Computed values

Zr5Sb3Se [P63/mcm], N substituting for Se, 1 in 4 by PBEsol → density of states N(E) averaged over approximately E<sub>F</sub> ± 0.4 eV 0.545 states/eV per atom
stannite Cu<sub>2</sub>CdGeTe<sub>4</sub> by ωB97X → calculated energy gap between occupied and unoccupied states 4.564 eV
HfZr<sub>5</sub>N<sub>5</sub> [P-1], Nb<sub>Zr</sub> defect (site 3 of 3), 1 in 15 by HSE06 → energy of substitution 1.2 eV
Ti<sub>4</sub>IrRh(101) surface [P4/mmm], 5.8 Å film by optB88-vdW → electron work function 2.9 eV
Pt2Sn3 [P63/mmc], Sc substituting for Pt, 25% Sc by optB88-vdW → density of states N(E) averaged over approximately E<sub>F</sub> ± 0.4 eV 0.412 states/eV per atom
La<sub>3</sub>Pt<sub>4</sub>Zn<sub>4</sub> [C2/m], La<sub>i</sub>[0] defect, 33-atom cell by BEEF-vdW → density of states N(E) averaged over approximately E<sub>F</sub> ± 0.4 eV 0.565 states/eV per atom
RhCo<sub>4</sub>Al<sub>5</sub>(101) surface [P4/mmm], 11.2 Å film by r²SCAN+rVV10 → electron work function 4.1 eV
LaNiO3 [R-3c], (11-20) surface, 5.4 Å film by HSEsol → magnetic moment 0.2 μB/atom
TiAu<sub>3</sub>Zn<sub>2</sub>(110) surface [P4/mmm], 8.6 Å film by PBEsol → density of states N(E) averaged over approximately E<sub>F</sub> ± 0.2 eV 0.573 states/eV per atom, highest spin magnetic moment among all atomic sites 0.882 μ_B
MnRh [Pm-3m], Ru<sub>Rh</sub> defect, 1 in 16 by SOGGA → density of states N(E) averaged over approximately E<sub>F</sub> ± 0.4 eV 0.785 states/eV per atom, spin polarisation in the vicinity of the Fermi level 72.33 %, total magnetic moment per cell 63.59 μ_B, highest spin magnetic moment among all atomic sites 3.389 μ_B
Sc<sub>2</sub>ZrPd [P4/mmm], Sc<sub>Zr</sub>[0] defect, 32-atom cell, from the pure elements by r2SCAN → E<sub>f</sub> 0.1 eV
Pb<sub>2</sub>CdSnTe<sub>4</sub>(110) surface [P4mm], 9.5 Å film by LDA → electron affinity χ 4.4 eV
Nb5VW4 [P4/mmm], (101) surface, 9.4 Å film by r2SCAN → mean nearest-neighbour distance 2.679 Å, distance between the top and bottom atomic planes of the slab 8.539 Å, separation of the closest pair of atoms 2.582 Å
SmCu2Sn2(100) slab [P4/nmm], 4.4-Å-thick slab by r2SCAN → magnetic moment 1.2 μB/atom
TiMn<sub>2</sub>S<sub>6</sub> [P-3m1], Cl<sub>S</sub> defect (site 2 of 3), 1 in 24 by HSE03 → total magnetic moment per cell 25 μ_B, highest spin magnetic moment among all atomic sites 3.658 μ_B
MgCd5S6 [P3m1], neutral Cd vacancy (site 3 of 5), 48-atom cell, from the pure elements by HSE06 (remark: doubtful: it includes the strain energy of another functional's geometry) → E<sub>f</sub> 5.0 eV
SrRuSn<sub>3</sub>(100) surface [I4mm], 9.6 Å film by r²SCAN+SOC → density of states N(E) averaged over approximately E<sub>F</sub> ± 0.2 eV 0.655 states/eV per atom
Ti<sub>3</sub>Cu<sub>4</sub>Si<sub>2</sub>(10-10) surface [P-62m], 20.9 Å film by HSE06 → calculated band gap 0.0 eV
MnNiGe [Cmcm] by r2SCAN → density of states N(E) averaged over approximately E<sub>F</sub> ± 0.4 eV 0.530 states/eV per atom, spin polarisation in the vicinity of the Fermi level -31.54 %, highest spin magnetic moment among all atomic sites 3.843 μ_B
YCuAs<sub>2</sub> [C2/m], O<sub>i</sub>[0] defect, 32-atom cell by v2-sregTM → density of states N(E) averaged over approximately E<sub>F</sub> ± 0.4 eV 0.159 states/eV per atom
MgGaAlS<sub>3</sub>Se [P1] by r2SCAN → length of lattice vector a 5.542 Å, cell parameter along the b axis 5.614 Å, c 6.437 Å, density ρ 3.065 g/cm^3, mean nearest-neighbour distance 2.308 Å, average distance between Mg and its 4 nearest neighbours 2.488 Å
ordered HfSe<sub>0.5</sub>Te<sub>1.5</sub> [P-3m1], Hf<sub>i</sub>[0] defect, 36-atom cell by r²SCAN+D3(BJ) → largest atomic shift in the host crystal 0.171 Å
Cs2PtCl2Br2 [Pmm2], O substitutional on Br (O_{Br}), 1 in every 8 substituted by HSE06 → calculated widest DOS gap near the Fermi level E<sub>F</sub> 2.366 eV, calculated energy gap between occupied and unoccupied states 2.366 eV, total magnetic moment per cell 1 μ_B, highest spin magnetic moment among all atomic sites 0.588 μ_B
WPt<sub>3</sub> [Pmmn], V<sub>Pt</sub>[0] defect (site 2 of 2), 32-atom cell, W-rich by PET-OMat-S (machine-learned potential) → E<sub>f</sub> 1.4 eV